Computed values

CuFeOSe (P3m1), (11-20) surface, 7.0 Å film | GGA-PBE (remark: not the ground state) | work function Φ: 5.23 eV